First-principles data

* Ba5Cd2Sb4O2 (010) surface (space group C2/m), top layer Ba5Cd2Sb4O2, then Ba5Cd2Sb4O2: r2SCAN+rVV10 tensile surface stress τ averaged over in-plane directions 0.5 N/m
* CHKN2 (monopotassium cyanamide) (space group P212121), (001) slab, top layer H, then CNH: r2SCAN+rVV10 tensile surface stress τ averaged over in-plane directions 0.3 N/m
* La5Si3 (101) surface (space group I4/mcm), top layer a half layer of La, then La and Si: r²SCAN tensile surface stress τ averaged over in-plane directions 0.5 N/m
* PbO2 (space group Pnma), (100) surface, ending in O over O and Pb: r²SCAN tensile surface stress τ averaged over in-plane directions 1.3 N/m